With DLPNO-CCSD(T)/CBS//B3LYP-D4 plus ωB97M-V/SMD solvation, we obtain for aqueous-phase oxidation of the Si-Si bond of SiH3-SiH3 (Si cluster model) by Cl2 (+3 explicit H2O, 1 M etchant, 1-step oxidation) (remark: this method missed its lab check) a ΔG‡(25 °C, largest rise from reactants or any earlier minimum) of 101.4 kJ mol⁻¹ and a log10 of the per-bond transition state theory rate in s⁻¹ at 25 °C in 1 M etchant of -5.0.
With HSE06 on r2SCAN geometries, we obtain for an In atom (bonded to 5 O; to 6 O without the defect; 2.55 Å from the defect) at an O vacancy (charge +2; the missing O was bonded to 3 In and 1 Zn; nearest metals In at 2.2 Å, Zn at 2.2 Å, In at 2.5 Å, In at 2.5 Å and Zn at 3.2 Å) in amorphous InZnO_x (In/Zn = 1/2) (remark: such values missed their lab check, which had only other elements; a learned potential made the glass; includes a lasting rearrangement of the glass; the sign means little, as η is near 1) a QCC C_Q for In-115 of 282 MHz.
Calculations on a free-standing (0001) nanofilm (thickness 0.52 nm) of Pt2Al3 (space group P-3m1, #164) (5 atomic layers, Al termination top and bottom, bulk-truncated d12(Al–Pt) = 0.97 Å) with r2SCAN (remark: this method missed its lab check on elements' work functions) yield a Φ of 4.51 eV.
With rev-vdW-DF2, we obtain for atomic F on the Ru/Si-terminated CsCl-type RuSi(110) surface (fluorine in the energetically favored site, area density 1.4 nm⁻²) a lowest of the three F normal-mode frequencies in a rigid host of 94 1/cm, an intermediate frequency among the three frozen-host vibrational modes of the fluorine atom of 121 1/cm and a F vibrational frequency (highest of three modes, frozen lattice) of 590 1/cm.
With PBEsol on r2SCAN geometries, we obtain for an In substitutional on Si in Ni2Si (space group Pnma, #62) (remark: not checked against measurements) a dissolution energy of In with elemental bulk In and Si as reference states of 2.03 eV.
Calculations on the reaction Ir(C2H4)2(Cp)* → Ir(cyclo[CCHCHCHCH])(C2H4)2* + H* on Ir(100) with r2SCAN+rVV10//rev-vdW-DF2 (remark: this method puts whole depositions too far uphill; an adsorbate's ring lies on the surface, and has nearly left its metal) yield a ΔE_rxn (species adsorbed separately) of -3.82 eV.
With transition-state theory on r2SCAN+rVV10 with PBEsol's prefactor, we obtain for a single Zr adatom on Ru(10-10) (remark: this method missed its lab check on barriers; the slab's magnetism may be an artefact; only a scale, as the barrier is under 3 kT) an adatom hop rate per path along the easy diffusion direction at 100 °C of 9.7e+10 s⁻¹, an adatom hop rate per path along the easy diffusion direction at 250 °C of 2e+11 s⁻¹ and an adatom hop rate per path along the easy diffusion direction at 400 °C of 2.9e+11 s⁻¹.
With binary-encounter-Bethe (BEB) theory on G0W0 levels//ωB97X-D3(BJ), we obtain for gaseous SiHClBrI (name: bromochloroiodosilane) (remark: not checked against measurements) an E(σ_max) for electron-impact ionization of 60 eV.